| Crystal | Space group | Theory | Result |
|---|---|---|---|
| Hf4Cs2O9 | R-3m | DFT (PBE) | net magnetization 0.00 μB/atom |
| LuOBr | Pmmn | r2SCAN+D4 | formation energy -3.15 eV per atom |